| compound | space group | case | functional | remark | result |
|---|---|---|---|---|---|
| monoclinic HfO2 | - | oxygen vacancies, O3c site, q = 0 | HSE06 (partly with r2SCAN force constants) + T-matrix | not checked against measurements; the host's anharmonic force constants fit less well than usual; a lower structure may have been missed; this charge state may not be the stable one | lowest resonant phonon-scattering frequency (sharp or broad, from the scattering phase shifts) 3.0 THz |
| polar orthorhombic (Pca21) ZrO2 with Y on 3.12% of the cation sites and V on 3.12% of the cation sites | - | stress-free, one quasi-random Zr30YVO64 cell, uniform polarization reversal with oxygen crossing the cation planes, through Pbcm | HSE06 on r2SCAN+rVV10 geometries | not checked against measurements | switching barrier 161.9 meV per formula unit |
| rearranged form of fluorinated wurtzite ZnO(10-10), with F | - | recoil ejection of F from the surface, kicked atom F, the highest in the slab, with 2 F-Zn bonds to the surface, launched at 25° to the outward surface normal, azimuth random among open directions, cell area 1.34 nm², 0 K | r2SCAN molecular dynamics | not checked against measurements; a weaker kick sends it skimming sideways, and might free it in the end; from the kinematics of one elastic head-on hit from behind, so not a sputtering threshold | minimum He ion energy to give the threshold recoil 11.3 eV; minimum Ne ion energy to give the threshold recoil 6.53 eV; minimum Ar ion energy to give the threshold recoil 7.47 eV; minimum Kr ion energy to give the threshold recoil 10.8 eV; minimum Xe ion energy to give the threshold recoil 14.8 eV; minimum electron energy to give the threshold recoil 53.7 keV |
| cleavage of bromine from surface-bound MoBr3, with MoBr2 and Br both staying adsorbed, on Mo5Si3(110) terminated by silicon | - | - | rev-vdW-DF2 | - | Mo-Br distance in the transition state (breaking bond) 4.01 Å; magnitude of the transition state's imaginary frequency (rigid slab) 31 cm-1; net Bader charge on the adsorbate in the transition state -1.11 e; zero-point correction to the forward barrier 0.00 eV |
| cubic Cu | Fm-3m | Bi impurity on the (111) surface, with respect to substitutional Bi on a mid-terrace top-layer Cu site, unreconstructed stepped (332) surface with 11.7 Å wide terraces separated by close-packed, {111}-microfaceted B steps, one Bi every 7.6 Å along the step direction | r2SCAN+rVV10 on rescaled PBEsol geometries | not checked against measurements; sensitive to the k-mesh | site energy (in place of a step-edge Cu atom) -0.50 eV; site energy (in place of a top-layer Cu atom at the step's foot) 1.65 eV; site energy (attached to the step as an adatom, with the extra Cu atom at the bulk's energy) -0.30 eV; site energy (as an adatom on the terrace, with the extra Cu atom at the bulk's energy) 0.33 eV |
| Si0.5Ge0.5(100)-(2×1), with one F on each dimer atom | - | etch step (*Ge)(*Si)(*SiF)GeF + F2(g) → (*Ge)(*Si)GeF2 + *SiF2 (F2 breaking the Ge-Si dimer bond), at the Ge that starts bonded to F at 1.75, Si at 2.40, Si at 2.47 and Ge at 2.44 Å, whose 2.47 Å bond breaks, 1.22 nm² cell | HSE06-D3(BJ)//r2SCAN+rVV10 | its k-points omit Γ, so the gap may be too wide; one random arrangement of the alloy | theoretical gap of the thin slab with its surface states (before the step) 1.82 eV; highest occupied level of the slab (before the step, relative to vacuum) -7.38 eV; lowest unoccupied level of the slab (before the step, relative to vacuum) -5.55 eV; theoretical gap of the thin slab with its surface states (after the step, with any gaseous product gone) 1.91 eV; highest occupied level of the slab (after the step, with any gaseous product gone, relative to vacuum) -7.36 eV; lowest unoccupied level of the slab (after the step, with any gaseous product gone, relative to vacuum) -5.45 eV |
| vapor-phase protolysis RuOF4 + (CH3)2NNH2 -> RuO(CH3N(CH3)NH)F3 + HF | - | - | ωB97X-D3(BJ) | - | activation entropy at 298 K and 1 bar (from separated reactants, singlet path) -173.9 J/(mol K); zero-point contribution to the activation enthalpy (from separated reactants, singlet path) -5.5 kJ/mol |
| a-InGaZnO (In:Ga:Zn = 1:2:1) | - | O atom (neighbours Ga at 1.95 Å (which has 4 O), Ga at 1.95 Å (4 O), In at 2.25 Å (5 O), Zn at 2.32 Å (4 O); 1.58 Å from the defect) at an O vacancy (charge +2; the missing O was bonded to 1 In, 1 Ga and 1 Zn; nearest metals Ga at 1.9 Å, Zn at 2.1 Å, In at 3.0 Å, In at 3.1 Å and In at 3.4 Å), broadened by 1 eV, energy scale aligned to the experimental peak of ZnO | r2SCAN with a full core hole | such values missed their lab check; a learned potential made the glass; the structure isn't a minimum in HSE06; includes a lasting rearrangement of the glass | onset of the O K-edge absorption (where the cross-section reaches 0.25 Mb) 532.04 eV; centroid of the O K-edge absorption (over 528 to 548 eV) 538.16 eV; peak energy of the O K-edge absorption (1st of 3 peaks) 533.7 eV; peak energy of the O K-edge absorption (2nd of 3 peaks) 537.5 eV; peak energy of the O K-edge absorption (3rd of 3 peaks) 542.9 eV |
| monoclinic ZrO2 | P21/c | Cr atom occupying a Zr lattice site, charge -1, spin 3/2, about C1 symmetry, nucleus: Zr with 7 O at 2.05 to 2.31 Å, 3.3 Å from the atom with the most spin | hybrid DFT (HSE06) | hardly checked against measurements for such a metal; the isotropic part lacks core polarization | axial ⁹¹Zr hyperfine coupling b (A∥ = a + 2b) -0.33 MHz |
| SiH4 on F/Ir(211) at an F precoverage of 14.6 atoms/nm² | - | 1.09 nm² surface supercell | optB88-vdW//rev-vdW-DF2 | the same calculation in rev-vdW-DF2 missed its lab check on clean surfaces; the layer rearranges into a lower form than its reference; it may split as it lands | adsorption energy (negative if bound) -0.82 eV |
| cleavage of the Zr–O bond by H3PO4 in water for the Zr(OH)3-OZr(OH)3 cluster model of ZrO2 | - | 4 additional explicit H₂O, etchant at 1 mol L⁻¹, path starting with binding of the new group at the metal center | LC-ωPBE-D3(BJ)/SMD//B3LYP-D4 | this method missed its lab check; includes the metal's uptake of water; the metal may hold too few waters; forms with a further bridge, which can be much lower, were left out | Gibbs energy of the reactant complex relative to the separated reactants (25 °C) -123.5 kJ/mol; Gibbs energy of the first transition state relative to the separated reactants (Zr-O forms, 25 °C) -91.6 kJ/mol; Gibbs energy of the first intermediate relative to the separated reactants (with the bond whole and a new group other than water on the metal, 25 °C) -132.0 kJ/mol; Gibbs energy of the second intermediate relative to the separated reactants (with the bond whole and a new group other than water on the metal, 25 °C) -106.2 kJ/mol; Gibbs energy of the third transition state relative to the separated reactants (Zr-O breaks, 25 °C) -81.3 kJ/mol; Gibbs energy of the product complex relative to the separated reactants (25 °C) -113.1 kJ/mol |
| beta-Ga2O3 | C2/m | Fe atom occupying a Ga lattice site neighboring a F atom occupying an O lattice site, ground-state structure at each charge state q | hybrid DFT (HSE06) | the supercell may bias an open shell's anisotropy; not checked against measurements | slope of the formation energy with tensile biaxial strain in the (001) plane (charge +1, Fermi level at the valence band top) -45 meV/%; slope of the formation energy with tensile strain under uniaxial stress along [100] (charge +1, Fermi level at the valence band top) 5 meV/% |
| α-cristobalite SiO2(101) surface with 4.9 single silanol groups per nm² | - | band of the Si-O stretch of OH bonded to Si (mixed with the motion of the slab's own bonds; 4 modes per cell) at the reacting site after the step O-H* + SiMe3Cl → O-SiMe2Cl* + CH4, 1.6 nm² supercell | DFT (PBEsol) | not checked against measurements; the product may have lower forms | infrared intensity (per cell, field normal to the surface) 69 km/mol |
| amorphous In-Ga-Zn oxide (In:Ga:Zn = 2:1:3) | - | O atom (bonded to 3 In and 1 Zn; 3.06 Å from the defect) at an O vacancy holding one H (charge -1; as H on metal; the missing O was bonded to 2 In and 2 Zn; nearest metals In at 2.2 Å, In at 2.3 Å, Zn at 2.4 Å, Ga at 2.9 Å and Zn at 3.0 Å) | LAK on r2SCAN geometries | such values missed their lab check; a learned potential made the glass; it may ionize in a larger cell; metals trap two of the electrons, and in HSE06 such forms are almost never as stable as charge +1 | quadrupole coupling C_Q of ¹⁷O 2.22 MHz |
| the gas-phase protolysis WO(NH2)2Cl2 + NH3 → WO(NH2)3Cl + HCl | - | - | r2SCAN-D4//ωB97X-D3(BJ) | the same calculation in ωB97M-V missed its lab check on transition metals' reaction enthalpies | reaction enthalpy at 298 K 35.3 kJ/mol |
| low-density a-InGaZnO4 (ρ = 5.53 g/cm³) | - | Zn atom (bonded to 4 O; 3.74 Å from the defect) at an O vacancy with one H 2.6 Å away (charge -1; as H on metal; the missing O was bonded to 2 In and 1 Zn; the metals nearest to the vacant site are In at 1.5 Å, In at 1.9 Å, Zn at 3.3 Å, Zn at 3.4 Å and Zn at 3.5 Å) | DFT (r2SCAN) | such values missed their lab check; a learned potential made the glass; the structure isn't a minimum in HSE06; metals trap two of the electrons, and in HSE06 such forms are almost never as stable as charge +1; the sign means little, as η is near 1 | quadrupole coupling C_Q of ⁶⁷Zn -17.7 MHz; field-gradient asymmetry η 0.99 |
| Pt on Si's site near the interface of SiO2 on Si(001) | - | 3.6 Å into the Si from interface 1 | hybrid DFT (HSE06) | one site in one model; one charge is only metastable | transition level above valence band of Si (+2/+1) -0.35 eV; transition level above valence band of Si (+1/0) -0.05 eV; transition level above valence band of Si (-1/-2) 1.27 eV |
| amorphous In-Ga oxide (In:Ga = 2:1) | - | O atom (bonded to 2 In and 2 Ga; 2.66 Å from the defect) at an O vacancy holding one H (charge +1; as H on metal; the missing O was bonded to 2 In and 1 Ga; nearest metals In at 1.9 Å, Ga at 2.0 Å, In at 2.5 Å, In at 3.4 Å and In at 3.4 Å) | HSE06 on r2SCAN geometries | such values missed their lab check; a learned potential made the glass | quadrupole coupling C_Q of ¹⁷O 1.73 MHz |
| reaction Pt(CH2CHCH2)2(g) + 2 CH3CH2I(g) + H2(g) → Pt(s) + 5 C2H4(g) + 2 HI(g) | - | - | optB88-vdW//rev-vdW-DF2 | this method missed its lab check, putting depositions too far uphill | electronic reaction energy 1.60 eV; reaction free energy with each gas at 1 bar (200 °C) -0.91 eV; reaction free energy with each gas at 1 bar (300 °C) -1.38 eV; reaction free energy with each gas at 1 bar (400 °C) -1.84 eV |
| GaN(10-10) with one OH on each top Ga and one H on each top N, after 6.1 OH per nm² are replaced by Cl | - | surface unit cell of 0.99 nm² | r2SCAN+rVV10 | - | mean Bader charge before the modification (surface Ga bonded to 1 Cl of the added atoms) 1.75 e; mean Bader charge after the modification (surface Ga bonded to 1 Cl of the added atoms) 1.67 e; mean length of the intact back bonds to N before the modification (surface Ga bonded to 1 Cl of the added atoms) 1.946 Å; mean length of the intact back bonds to N after the modification (surface Ga bonded to 1 Cl of the added atoms) 1.945 Å |
| a-InZnO (In:Zn = 1:2) | - | Zn atom (bonded to 3 O; 3.89 Å from the defect) at an O vacancy (charge 0; the missing O was bonded to 2 In and 1 Zn; nearest metals Zn at 1.6 Å, In at 1.7 Å, In at 1.8 Å, In at 3.3 Å and Zn at 3.6 Å) | LAK on r2SCAN geometries | such values missed their lab check; a learned potential made the glass | quadrupole coupling C_Q of ⁶⁷Zn 52.3 MHz |
| sapphire (Al2O3) | - | Zr atom occupying an Al lattice site neighboring a Cl atom occupying an O lattice site, ground-state structure at each charge state q | DD-r2SCAN | not checked against measurements | relaxation volume (charge +1, Fermi level at the valence band top) 22.2 Å³; relaxation volume (charge +1, Fermi level at the conduction band bottom) 30.3 Å³ |
| gaseous GaHCl2 | - | name: dichlorohydridogallium | binary-encounter-Bethe (BEB) theory on G0W0 levels//ωB97X-D3(BJ) | not checked against measurements | total electron-impact ionization cross section at 100 eV 9.47 Å²; total electron-impact ionization cross section at 200 eV 7.59 Å²; total electron-impact ionization cross section at 500 eV 4.63 Å²; total electron-impact ionization cross section at 1000 eV 2.89 Å² |
| a-InGaZnO (In:Ga:Zn = 2:3:1) | - | In atom (neighbours O at 2.05, 2.10, 2.14, 2.40 and 2.49 Å; nearest metal Ga at 3.15 Å; 2.13 Å from the defect) at an O vacancy holding one H (charge 0; as H on metal; the missing O was bonded to 2 In and 2 Ga; nearest metals Ga at 2.0 Å, In at 2.1 Å, Ga at 2.2 Å, In at 2.2 Å and Zn at 3.4 Å) | DFT (r2SCAN) | a learned potential made the glass; it may ionize in a larger cell; this form is never the stable one in HSE06 | net s spin on the atom (in its PAW sphere) 0.024 electrons; net p spin on the atom (in its PAW sphere) 0.008 electrons; net d spin on the atom (in its PAW sphere) 0.003 electrons |
| reaction Ru(acac)2(CO)2* → Ru(acac)(CO)2* + acac* on Al-terminated RuAl(100) precovered with 14.9 Al per nm² | - | 1.61 nm² cell, acac: acetylacetonate | harmonic transition-state theory on optB88-vdW//rev-vdW-DF2 | the same calculation in rev-vdW-DF2 missed its lab check on clean surfaces' barriers; the program warned about an electronic state; an adsorbed state may be short-lived; the layer is metastable; DFT didn't follow the whole path; may be too fast, as any rise to the separated fragments isn't counted | log10 of the forward rate constant in s⁻¹ (200 °C) 8.7; log10 of the forward rate constant in s⁻¹ (300 °C) 9.5; log10 of the forward rate constant in s⁻¹ (400 °C) 10.0 |
| cluster of 5 Mn atoms on the clean Ta termination of θ-TaN(0001) | - | unreacted adsorbed state | DFT (PBEsol) | the same calculation in r2SCAN+rVV10 missed its lab check; a larger cell may hold a lower, longer shape; the heaped form may be barely stable, or a saddle | energy of the heaped or upright form less the flat-lying form 1.54 eV |
| clean InP(110) | - | N atom (bonded to 3 H, and to In of the surface) of intact adsorbed NH3, adsorbed at an areal density of 0.68/nm² | r2SCAN ΔSCF on r2SCAN+rVV10 geometries | not checked against measurements | core-level N 1s binding-energy shift (relative to N bonded to 3 H in gaseous NH3) -0.38 eV; initial-state part of the N 1s shift (relative to N bonded to 3 H in gaseous NH3) 2.47 eV; final-state (screening) part of the N 1s shift (relative to N bonded to 3 H in gaseous NH3) -2.85 eV |
| wurtzite GaN with Zn on 8.33% of the cation sites and Hf on 8.33% of the cation sites | - | (0001) film at +2% biaxial strain, one quasi-random Ga40Zn4Hf4N48 cell | DFT-LDA | not checked against measurements | longitudinal sound speed along c at open circuit 7.01 km/s |
| AlN in the flat-layer P6_3/mmc-type hexagonal structure (planarity imposed), 16.7% of cation sites occupied by Fe | - | fully relaxed Al40Fe8N48 supercell, one special quasi-random structure | DFT-LDA | not checked against measurements; an electronic state is unsure | energy relative to the wurtzite phase 76.0 meV per formula unit |
| cyclo[C(CH2O)CHCHCHCH]* + O* → cyclo[C(CHO)CHCHCHCH]* + OH* on Rh(100) | - | - | RPBE//rev-vdW-DF2 | - | activation barrier from the separately adsorbed reactants 1.15 eV |
| amorphous In-Ga-Zn oxide (In:Ga:Zn = 5:1:3) | - | O atom (bonded to 1 In, 1 Ga and 2 Zn; 2.60 Å from the defect) at an O vacancy holding two H (charge 0; as two H on metals; the missing O was bonded to 2 In and 2 Zn; nearest metals In at 2.1 Å, Zn at 2.3 Å, In at 2.4 Å, Zn at 2.6 Å and Zn at 3.7 Å) | HSE06 on r2SCAN geometries | such values missed their lab check; a learned potential made the glass | quadrupole coupling C_Q of ¹⁷O -1.60 MHz |
| antipolar orthorhombic (Pbca) HfO2 with Mg on 3.12% of the cation sites and Mo on 3.12% of the cation sites | - | stress-free, one quasi-random Hf30MgMoO64 cell | HSE06 on r2SCAN+rVV10 geometries | not checked against measurements | energy relative to the polar Pca21 phase -11.7 meV per formula unit |